First-principles data

Within PBEsol+U+D3, monoclinic silver dithionate (space group P2₁/m) is found to have a conduction-band effective mass of 0.84 m_0.
trigonal AuGaSe₂ (space group P3m1) was studied in PW91 (remark: doubtful), where its Fermi-surface average of vF equals 3.108 10⁵ m/s.